Simulation summary

We ran r²SCAN+SOC on $\mathrm{La_{W}}$ in delta-WN in P$\bar{6}$m2 (substitution level 1/18) (remark: doubtful: it includes the strain energy of another functional's geometry) and found that its ΔE$_{sub}$ is -1.33 eV.
We ran DFT-PBEsol on the (11$\bar{2}$0) surface of trigonal Ta$_{2}$SrO$_{6}$ in P$\bar{3}$1m (10.6 Å thick film) and found that its surface energy σ is 0.93 J/m^2.
We ran N12 on a neutral vacant Cd site (site 6 of 6) in Cd6SSeTe4 in P3m1 (supercell of 36 atoms) (remark: doubtful: the moment doesn't fit the electron count, so bands are partly filled on this k-mesh) and found that its cell spin magnetic moment is 1.078 Bohr magnetons and its highest spin magnetic moment among all atomic sites is 0.149 Bohr magnetons.
We ran DFT-HSE06 on a (100) film of MnAl (about 8 Å thick (on the ordered crystal's own axes)) and found that its calculated energy band gap is 0.00 eV.